## C (space group Fd-3m), B on C's site next to Si on C's site, charge 0, spin 1/2, about C3v symmetry, nucleus: C with 4 C at 1.53 to 1.55 Å, 4.2 Å from the atom with the most spin, mean of 3 alike
DD-PBE0 on HSE06 geometries results
A_iso(¹³C): 5.09 MHz
dipolar ¹³C hyperfine coupling constant T (A∥ = a_iso + 2T): 2.29 MHz
net unpaired spin inside the atomic Voronoi polyhedron: 0.015 electrons

## rock salt zirconium mononitride, (Ni_Zr–Va_Zr) defect complex, most stable configuration on the diffusion path
RPBE results
remark: a rival form or path lies close; not checked against measurements
lowest principal elastic dipole moment (positive sign: defect expands the lattice): -9.4 eV
intermediate principal elastic dipole component (sign convention: positive = expansive): -5.0 eV
largest principal value of the elastic dipole tensor (positive for lattice expansion): -1.5 eV

## polar orthorhombic (Pca21) ZrO2 with Sc on 12.5% of the cation sites and compensating vacancies on 3.12% of the O sites, (001) film at 0% biaxial strain, one quasi-random Zr28Sc4O62 cell, single domain, axis 1 the long one and 3 along the polarization as counted from fluorite
DFT (r2SCAN) results
remark: not checked against measurements
elastic stiffness constant C44: 66 GPa
elastic stiffness constant C55: 55 GPa
elastic stiffness constant C66: 85 GPa

## a single Mo adatom on Cu(100) with Cr in a quarter of its top layer
transition-state theory on RPBE with PBEsol's prefactor results
remark: not checked against measurements; functionals disagree on its spin; the added element's arrangement is assumed
hopping rate per path in the easiest direction at 25 °C: 0.00011 s⁻¹
hopping rate per path in the easiest direction at 100 °C: 0.29 s⁻¹
hopping rate per path in the easiest direction at 250 °C: 2200 s⁻¹
hopping rate per path in the easiest direction at 400 °C: 300000 s⁻¹

## Zn+Mo co-substituted ZrO₂ with the tetragonal P42/nmc structure (cation-site fractions: 6.25% Zn, 6.25% Mo), cell and ions relaxed to zero stress, single Zr₂₈Zn₂Mo₂O₆₄ SQS cell
r2SCAN+rVV10 results
remark: the tetragonal cell is distorted, and is tetragonal only on average
density: 6.003 g/cm3

## H at an interstitial site in amorphous In-W oxide (In:W = 14:1 at. ratio), q = -1, H–In = 1.73 Å, nearest O at 2.48 Å from H
DFT (r2SCAN) results
remark: a learned potential made the glass; this method's wavenumbers just missed their lab check
maximum harmonic vibrational wavenumber of H: 1705 1/cm
Bader atomic charge of H: -0.32 e

## rutile titania, Pt_Ti, total magnetic moment 1 μB for q = -1 and 0 μB for q = -2
r2SCAN + one-dimensional multiphonon theory with HSE06 coupling results
remark: the spin is unsure; depends on the cell's size; such values missed their lab check badly, and real capture can be far faster
electron-capture cross section of the -1 charge state at 300 K, direct multiphonon process: 5.5e-17 cm²

## indium gallium oxide (amorphous, 2 In per 1 Ga), In atom (neighbours O at 2.09, 2.09, 2.28, 2.31 and 2.40 Å; H at 1.89 Å; nearest metal Ga at 2.99 Å; 1.89 Å from the defect) at interstitial H (charge -1; as H on metal; nearest metals In at 1.9 Å, In at 2.0 Å, In at 2.3 Å, Ga at 3.2 Å and In at 3.3 Å)
DFT (r2SCAN) results
remark: not checked against measurements; a learned potential made the glass; usually not the lowest form at this charge; without the cell's charged background, about 0.2 eV higher per unit of positive charge; with the core hole its sign may differ
In 1s binding energy shift in the initial-state approximation, relative to the In mean in the pristine film: 0.17 eV
ΔEB(In 1s, initial state) with respect to the same site in the defect-free cell: -0.18 eV

## gallium zinc oxide (amorphous, 1 Ga per 5 Zn), O atom (bonded to 4 Zn at 1.96 to 2.03 Å) (the 3rd highest in coupling of 3 such), defect-free quenched configuration #7
r2SCAN with semicore states results
remark: such values missed their lab check; a learned potential made the glass
oxygen-17 quadrupolar coupling C_Q: -2.56 MHz

## ZnTe (space group F-43m), vacancy of Te, net spin 1 μB at charge +1 and 0 μB at charge 0
hybrid DFT (HSE06) results
remark: one charge is never the lowest (negative U); such values missed their lab check
structural relaxation energy of the q = 0 state from the atomic positions of the q = +1 state: 1.30 eV

## a-La₂O₃/a-SiO₂ interface with a nearby oxygen vacancy, 5.8 Å inside amorphous La₂O₃ from interface 2, site with 3 bonds to La, EF set at EV of amorphous La₂O₃, exchange with O₂ molecules
HISS results
remark: one site in one model; not checked against measurements
formation energy (q = +1): 1.36 eV
formation energy (q = 0): 6.17 eV

## amorphous Ta54Ti36N10, melt-quenched
DFT-PBEsol results
remark: a learned potential made the glass
DOS at the Fermi level: 0.96 states/(eV atom)

## tetragonal strontium titanium oxide, Hg_Ti, total magnetic moment 1 μB for q = -1 and 0 μB for q = -2
HISS results
remark: one charge is never the lowest (negative U); depends on the cell's size; may include a distortion of the host itself; such values missed their lab check
structural relaxation energy of the q = -1 state from the atomic positions of the q = -2 state: 1.12 eV
electron–phonon coupling strength (Huang–Rhys factor) in charge state -1, from the geometry of charge state -2: 38
effective phonon energy at charge -1, -1/-2 configuration coordinate: 24 meV
structural relaxation energy of the q = -2 state from the atomic positions of the q = -1 state: 1.24 eV
electron–phonon coupling strength (Huang–Rhys factor) in charge state -2, from the geometry of charge state -1: 41
effective phonon energy at charge -2, -1/-2 configuration coordinate: 24 meV

## indium zinc oxide (amorphous, 2 In per 1 Zn), In atom (bonded to 5 O; 3.69 Å from the defect) at interstitial H (charge -1; as a hydroxyl; nearest metals In at 2.4 Å, In at 2.6 Å, Zn at 2.7 Å, Zn at 2.7 Å and In at 2.8 Å)
LAK on r2SCAN geometries results
remark: such values missed their lab check, which had only other elements; a learned potential made the glass; it may ionize in a larger cell; metals trap two of the electrons, and in HSE06 such forms are almost never as stable as charge +1
nuclear quadrupole interaction constant C_Q(¹¹⁵In): -155 MHz

## chlorine-passivated Si₀.₅Ge₀.₅(100)-2×1 surface (one Cl on each dimer atom), N atom (bonded to 2 H and C, and to Si of the surface; donating 2 H bonds to Cl) of intact adsorbed aniline, areal coverage of 0.82 per square nanometer
PBEsol ΔSCF on r2SCAN+rVV10 geometries results
remark: not checked against measurements; one random arrangement of the alloy
N 1s binding energy minus that of N bonded to 2 H and C in gas-phase aniline: 0.75 eV

## [Pb(C₂H₃N₃)₂(H₂O)₃]²⁺ complex in water, roughly square pyramidal, singlet, ligand bound by 2 ring N, protonated at ring N ×2; ligand, in any protonation state: 1,2,4-triazole
ωB97M-V/SMD//B3LYP-D4 with no outer waters results
partial charge on Pb from IAO population analysis: 1.27 e
mean intrinsic atomic orbital charge per 1,2,4-triazole ligand: 0.27 e
mean net charge per inner-sphere water molecule in the intrinsic atomic orbital basis: 0.06 e
intrinsic atomic orbital (IAO) charge of the most positive hydrogen: 0.422 e

## (110)-oriented germanium in which every top surface atom carries one H atom, etch step (*Ge)(*GeH)2GeF + H2O(g) → (*GeH)2GeF(OH) + *GeH (H2O breaking the Ge-Ge back bond), in-plane cell area of 1.36 nm²
r2SCAN+rVV10 results
r(Ge–O) (newly formed bond, product): 1.79 angstrom
r(Ge–H) (newly formed bond, product): 1.54 angstrom

## low-cristobalite SiO₂(101) with 4.9 single silanol groups per square nanometre, reaction O-V(C5H5)* + H2O → O-V(OH)* + CpH (co-reactant's ligand exchange; following O-H* + VCp2 → O-V(C5H5)* + CpH; the grafted V is bonded to one O and one OH of the surface), surface supercell of 1.63 nm²
transition-state theory on rev-vdW-DF2//r2SCAN+rVV10 results
remark: r2SCAN+rVV10 missed its lab check on barriers; a lower path may exist; the products lie above the transition state
log10 of the reaction rate per free site in s⁻¹ from the gas at 1 Torr and 100 °C: -0.9
log10 of the reaction rate per free site in s⁻¹ from the gas at 1 Torr and 200 °C: -0.4
log10 of the reaction rate per free site in s⁻¹ from the gas at 1 Torr and 300 °C: -0.1
log10 of the reaction rate per free site in s⁻¹ from the gas at 1 Torr and 400 °C: 0.1
log k (base 10, s⁻¹) referenced to the adsorbed state, T = 100 °C: 0.5
log k (base 10, s⁻¹) referenced to the adsorbed state, T = 200 °C: 2.9

## hydroxylated α-Al2O3(0001), with 15.3 bridging OH per nm², band of the C-H stretch of CH bonded to two C and Ru (4 modes per cell) at the reacting site after the step O-H* + Ru(EtCp)2 → O-Ru(EtCp)* + EtCpH, 1.4 nm² cell
rev-vdW-DF2 results
remark: such values missed their lab check in r2SCAN+rVV10; the product may have lower forms
intensity-weighted band center in the harmonic approximation: 3100 1/cm

## amorphous-phase InGaZnO₄, O atom (bonded to 1 In and 2 Ga; 3.99 Å from the defect) at interstitial H (charge -1; as a hydroxyl; nearest metals Ga at 2.6 Å, Ga at 2.7 Å, In at 2.9 Å, Ga at 3.0 Å and Ga at 3.4 Å)
HSE06 on r2SCAN geometries results
remark: such values missed their lab check; a learned potential made the glass; metals trap two of the electrons, and in HSE06 such forms are almost never as stable as charge +1; includes a lasting rearrangement of the glass
oxygen-17 quadrupolar coupling C_Q: 5.13 MHz

## second transition state in the aqueous cleavage of the Si-O bond of Si(OSi(OH)3)(OH)2-OSi(OH)3 (a cluster model of SiO2) by water (helped by H3PO4), 3 further explicit waters, etchant at 1 mol/L, associative path; at this point: Si-O breaks and 2 H transfers
B3LYP-D4/C-PCM results
length of the Si–O bond to the leaving group: 1.956 angstrom
imag. freq. (abs. value): 426 1/cm

## B-Nb2O5 (space group C2/c), interstitial Co
DD-RSH-CAM results
remark: a lower state may be missing; less sure for a partly filled d or f shell; this method missed its lab check
E(+2/+3) - E_VBM: 2.03 eV
E_CBM - E(+2/+3): 2.79 eV
E(+1/+2) - E_VBM: 4.35 eV
E_CBM - E(+1/+2): 0.47 eV

## cyclo[C(O)CCH₂CHCCCH₂CH₂]* + O* → cyclo[C(O)CCHCHCCCH₂CH₂]* + OH* on Ir(100)
r2SCAN+rVV10//rev-vdW-DF2 results
remark: not checked against measurements
reaction energy relative to isolated adsorbed species, without coadsorbate interactions: -0.23 eV

## polar orthorhombic (Pca21) Hf0.25Zr0.75O2 with Sr on 6.25% of the cation sites and compensating vacancies on 3.12% of the O sites, stress-free, one quasi-random Zr23Hf7Sr2O62 cell, uniform polarization reversal with oxygen crossing the cation planes, through Pbcm
DFT (r2SCAN) results
remark: not checked against measurements
activation barrier for ferroelectric switching: 132.2 meV per formula unit
energy offset of the reversed-polarization state from the starting state, without dopant migration: 0.7 meV per formula unit
c-axis spontaneous polarization, half the polarization change on switching: 63.3 μC/cm²